Calculations on LiHfIrGe in F-43m with MACE-MPA-0 (machine-learned potential) yield an arithmetic mean of the Voigt and Reuss shear moduli of 69.28 GPa, an E_VRH of 186.7 GPa, an elastic constant C11 of 242.9 GPa, an elastic constant C12 of 184.7 GPa, an elastic constant C44 of 122.2 GPa and a Poisson's ratio (Hill) of 0.347.